Computed values

Compound, Case, Functional, Remark, IR intensity per cell summed over both in-plane directions [km/mol]
OH-terminated α-cristobalite SiO2(101) with 4.9 single Si-OH groups per nm², "band of the bend of OH bonded to Si (mixed with the Si-O stretch of OH bonded to Si; motion of the slab's own bonds; one mode per cell) at the reacting site before the step O-SiMe3* + ZrCp(NMe2)3 → O-Zr(C5H5)(NMe2)2* + SiMe3(NMe2) (earlier: SiMe3(NMe2) binds at O-H and loses NMe2 as HNMe2), 1.6 nm² cell", PBEsol, "not checked against measurements; rough, from few k-points", 82